- outward diffusion of F at the Si-terminated IrSi(011) surface, axes b < a < c, 1.3 F atoms/nm², from its most stable site up to 2.15 Å deep to that on the surface: RPBE on rescaled rev-vdW-DF2 geometries (remark: not checked against measurements; a host atom moved far off its site; the saddle leads to a state with a displaced host atom) ZPE-uncorrected overall barrier 1.53 eV
- inward diffusion of C at the Mo(111) surface, 1.9 C atoms/nm², from its most stable site on the surface to that up to 2.15 Å deep: RPBE on rescaled rev-vdW-DF2 geometries (remark: the same calculation in rev-vdW-DF2 missed its lab check) ZPE-uncorrected overall barrier 2.35 eV
- H diffusing outward at the Ru(10-11) surface, 1.5 H nm⁻², initial state: lowest-energy site 2.15–4.3 Å deep, final state: lowest-energy site ≤ 2.15 Å deep: rev-vdW-DF2 (remark: this method missed its lab check) ZPE-uncorrected overall barrier 0.50 eV, zero-point energy correction to the barrier 0.05 eV, prefactor of the rate constant at 300 °C 8.8e+12 s⁻¹
- GaF3(01-12) at its fivefold site, ligand transfer F* + GeCl4 → Cl* + GeFCl3, which hands Cl to a top Ga atom (originally bonded to 5 F), 2.01 nm² cell: RPBE//r²SCAN+rVV10 (remark: r2SCAN+rVV10 missed its lab check on barriers; a more strongly bound state lies off this path; the ligand ends on another atom) effective activation energy E_a,eff (largest uphill climb from any state to a later one, desorption included) 1.11 eV
- Ge(111) with a full layer of H, one on each top Ge atom, etch step (*Ge)GeBr3 + H(g) → *Ge• + GeHBr3(g) (H• breaking the last Ge-Ge back bond), lateral cell area of 1.25 nm²: HSE06-D3(BJ)//r²SCAN+rVV10 (remark: this method missed its lab check on barriers; no saddle was found; semilocal DFT tends to lower or remove radicals' barriers) effective activation energy E_a,eff (largest uphill climb from any state to a later one, desorption included) 0.62 eV
- RuAl(110) with 6.0 Cl per nm² on its terrace, etch step *RuCl + *Cl → RuCl2(g) (the Ru is an adatom, and takes Cl from the terrace), 1.00 nm² cell: rev-vdW-DF2//r²SCAN+rVV10 (remark: not checked against measurements; its electronic state is in doubt; r2SCAN+rVV10's magnetism here may be an artefact; the open-shell product is less sure) effective activation energy E_a,eff (largest uphill climb from any state to a later one, desorption included) 4.51 eV
- (111)-oriented silicon in which every top surface atom carries one H atom, etch step (*Si)GeH(OH)2 + H(g) → *Si• + GeH2(OH)2(g) (H• breaking the last Ge-Si back bond, from the Ge side), periodic slab with a lateral area of 1.15 nm²: HSE06-D3(BJ)//r²SCAN+rVV10 (remark: this method missed its lab check on barriers; for an etchant aimed at that atom, though a free one may go elsewhere; no saddle was found; semilocal DFT tends to lower or remove radicals' barriers) largest forward energy span between any two states of the reaction profile, including desorption 0.31 eV
- inward diffusion of F at the Al-terminated NiAl(100) surface, 1.5 F atoms/nm², from its most stable site up to 2.15 Å deep to that 2.15 to 4.3 Å deep: rev-vdW-DF2 (remark: not checked against measurements) ZPE-uncorrected overall barrier 1.02 eV, zero-point energy correction to the barrier 0 eV, prefactor of the rate constant at 300 °C 3.4e+12 s⁻¹
- fluorinated monoclinic ZrO2(-111), with 18.0 F per nm², ligand transfer F* + HCOOH → HCOO* + HF, which hands HCOO to a top Zr atom (originally bonded to 5 F and 3 O), 1.33 nm² cell: rev-vdW-DF2//r²SCAN+rVV10 (remark: r2SCAN+rVV10 missed its lab check on barriers; the product has a lower form; the starting site has a lower form; the surface is metastable, as it has a lower form) effective activation energy E_a,eff (largest uphill climb from any state to a later one, desorption included) 1.33 eV
- penetration of atomic sulfur into the silicon-terminated (10-12) surface of NbSi2, 1.0 S/nm², most stable surface site → most stable subsurface site within the top 2.15 Å: BEEF-vdW on rescaled rev-vdW-DF2 geometries (remark: not checked against measurements; a lower route may have been missed; the saddle leads to a state with a displaced host atom) ZPE-uncorrected overall barrier 5.42 eV
- α-cristobalite SiO2(101) with single silanols (one OH per surface Si) at 4.9 per nm², reaction O-H* + Cu(hfac)2 → O-Cu(hfac)* + Hhfac (first ligand exchange), 1.63 nm² slab cell: HSE06-D3(BJ)//r²SCAN+rVV10 (remark: r2SCAN+rVV10 missed its lab check on barriers; the saddle may be that of another motion) maximum uphill energy along the full pathway through desorption, from any state to any later one 1.51 eV
- penetration of atomic fluorine into the silicon-terminated (111) surface of NiSi2, θ_F = 9.8 nm⁻² (5 atoms/cell), least-bound adatom, IS: lowest on-surface minimum, FS: lowest subsurface minimum at depth ≤ 2.58 Å, rest of the adlayer still adsorbed: rev-vdW-DF2 (remark: not checked against measurements; metastable, as a structure with another adatom moved lies lower; a lower minimum on the outer side makes the barrier from there higher; the saddle leads to a state with another adatom moved) ZPE-uncorrected overall barrier 2.24 eV, zero-point energy correction to the barrier -0.01 eV, prefactor of the rate constant at 300 °C 1e+12 s⁻¹
- fluorinated rutile SnO2(110) surface with F coverage of 9.3 nm⁻², ligand transfer F* + Hhfac → hfac* + HF, which hands hfac to a top Sn atom (originally bonded to 5 O and 1 F), lateral cell area of 1.29 nm²: rev-vdW-DF2//r²SCAN+rVV10 (remark: r2SCAN+rVV10 missed its lab check on barriers; a lower path may exist; its electronic state is in doubt; sensitive to the slab's thickness) effective activation energy E_a,eff (largest uphill climb from any state to a later one, desorption included) 1.04 eV
- Ta(110) with 3.3 F per nm² on its terrace, etch step *TaF3 + *F → TaF4(g) (the Ta is an adatom, and takes F from the terrace), 1.23 nm² cell: RPBE//r²SCAN+rVV10 (remark: not checked against measurements; a lower path may exist; its electronic state is in doubt; the open-shell product is less sure) effective activation energy E_a,eff (largest uphill climb from any state to a later one, desorption included) 2.25 eV
- F diffusion away from the bulk at the Si-terminated Mo3Si(110) surface, θ_F = 10.3 nm⁻² (7 atoms/cell), least-bound atom, IS: lowest minimum at depth 2.15–4.3 Å, FS: lowest subsurface minimum at depth ≤ 2.15 Å, rest of the adlayer still adsorbed: RPBE on rescaled rev-vdW-DF2 geometries (remark: not checked against measurements) ZPE-uncorrected overall barrier 0.23 eV
- diffusion of H toward the bulk at the Ni/Si-terminated NiSi(010) surface, axes b < a < c, the most weakly bound atom of an adsorbed layer of 10.4 H atoms/nm² (6 per cell), with the others left on the surface, from its most stable site on the surface to that up to 2.15 Å deep: r²SCAN+rVV10 on rescaled rev-vdW-DF2 geometries (remark: not checked against measurements) ZPE-uncorrected overall barrier 1.18 eV